Calculated properties

Ta3N5 (amorphous), reaction Ta-N + CH3OH → Ta-OCH3 + H-N of one molecule with one Ta-N bond, at one 2.11 Å bond picked for a low transition state, with the attacked Ta bonded to 6 N, and the leaving N to 4 Ta at angles of 95°, 119° and 148° to the bond, at the transition state / r²SCAN+rVV10 (remark: a learned potential made the glass; other bonds change too; the attacked bond doesn't fully break) / Bader charge of the attacked Ta: 2.63 e / Bader charge of the leaving N: -1.53 e / Bader charge of the molecule's O: -1.20 e / Bader charge of the transferred H: 0.57 e